* As on Ga's site with added H near the interface of Al2O3 on cation-terminated In0.5Ga0.5As(001), 9.3 Å into the In0.5Ga0.5As from interface 2, the lower cation-terminated (001) face of In0.5Ga0.5As against Al2O3: HSE06 (remark: one site in one model; the passivant doesn't stay bonded at the defect) integrated spin density in charge state +1 0.00 Bohr magnetons